[PBEsol] intermetallic WMo2Pt6 in C2/m, neutral W-on-Mo antisite (W(Mo)), 27-atom simulation cell, with respect to the elemental phases: defect formation enthalpy ΔHf = 0.08 eV
[PBEsol] rock-salt scandium antimonide in Fm-3m, (0 0 1) facet, 5.9 Å thick layer (remark: doubtful: it includes the strain energy of another functional's geometry): surface energy per unit area = 0.68 J m⁻²
[LDA] intermetallic Au2Cu in P-3m1, (0001) facet, 19.8 Å thick layer (remark: doubtful: it includes the strain energy of another functional's geometry): surface energy per unit area = 0.97 J m⁻²
[PBEsol] InGaTe2 in Pm, neutral Ga vacancy (site 3 of 3), 24-atom cell (remark: doubtful): near-Fermi-level density of states (DOS, window half-width ≈ 0.4 eV) = 0.349 states/eV per atom
[PBE] Cu2NF in P-4m2, C substituting for N, 25% C: near-Fermi-level density of states (DOS, window half-width ≈ 0.4 eV) = 0.313 states/eV per atom
[PBE] gallium aluminum nitride (Ga2AlN3) in P3m1, neutral Al vacancy defect (Vac(Al)), 24-atom simulation cell, with respect to the elemental phases: defect formation enthalpy ΔHf = 8.43 eV
[RPBE] Hg2SeTe in R3m, (11-20) surface, 4.6 Å film (remark: doubtful: it includes the strain energy of another functional's geometry): surface energy per unit area = 0.04 J m⁻²
[PBEsol] sodium indium rhenium oxide (NaInRe2O8) in I-4: lattice parameter along the a axis = 5.590 angstrom, unit-cell edge length c = 12.02 angstrom
[SevenNet-l3i5 (machine-learned potential)] indium gallium antimonide (InGaSb2) in P3m1, (11-20) facet, 8.9 Å thick layer: surface energy per unit area = 0.30 J m⁻²
[MACE-MPA-0 (machine-learned potential)] VW2Si6 in Immm: average volume per atom = 13.3 Å3/atom
[PBEsol] palladium nickel silicide (PdNiSi2), film with its surfaces parallel to the (010) planes, around 12 Å in thickness, indices relative to the ordered structure's axes, outermost Pd exchanged for Pt: mean nearest-neighbor separation = 2.319 angstrom, vertical distance between the top and bottom atoms = 10.45 angstrom, minimum distance d_min from a substitution site to any atom in the rest of the slab = 2.345 angstrom
[PBEsol] pyrite-type palladium diselenide, (0 0 1) facet, 9.3 Å thick layer (remark: doubtful: it includes the strain energy of another functional's geometry): surface energy per unit area = 0.52 J m⁻²
[PBE] intermetallic Ni2Cu3Al5 in P4/mmm, (1 1 0) facet, 6.2 Å thick layer: surface energy per unit area = 1.17 J m⁻²
[PBEsol] palladium silicide in I4/mmm, Au at the Pd position (Au(Pd)), (001)-oriented, in-plane biaxial strain of +1.5%, 1 of 16 sites doped: lattice parameter along the a axis = 4.062 angstrom, unit-cell edge length c = 5.545 angstrom, average bond length at the dopant site (10 nearest neighbors) = 2.707 angstrom, relative change in volume per atom = 0.180 %
[LDA] SnSi2Ge3 in I-4m2, (1 0 0) facet, 8.1 Å layer with hydrogen surface passivation: IP = 4.23 eV
[r2SCAN] CdI2-type hafnium disulfide: average electron effective mass = 0.61 m_0
[PBEsol] calcium magnesium oxide (CaMgO4) in P2_1/c: vt (polycrystal) = 3.643 km s⁻¹, Debye temperature from elastic constants = 546.5 K
[LDA] ScAg2 in I4/mmm, (001) surface, 17.9 Å film: work function = 4.76 eV
[r2SCAN] intermetallic IrCu5 in C2/m, (1 0 0) facet, 12.5 Å thick layer: near-Fermi-level density of states (DOS, window half-width ≈ 0.2 eV) = 0.531 states/eV per atom
[PBEsol+D3] zinc bismuth selenide (ZnBi2Se4) in R-3m, two-dimensional (2D) nanosheet, 2 monolayers: cleavage energy = 0.54 J m⁻²
[PBEsol] iron in Fm-3m, (0 0 1) facet, 3.4 Å thick layer: net magnetization = 2.64 μB per atom
[MACE-MPA-0 (machine-learned potential)] copper dialuminide in I4/mmm, Pt at the Cu position (Pt(Cu)), 1 of 9 replaced (remark: doubtful: it includes the strain energy of another functional's geometry): substitution energy E_sub = -1.81 eV
[optB88-vdW] ZnSiN2 in R3m, (11-20) surface, 6.1 Å film: IP = 5.75 eV
[r2SCAN] GeSi3O8 in C2: average electron effective mass = 0.57 m_0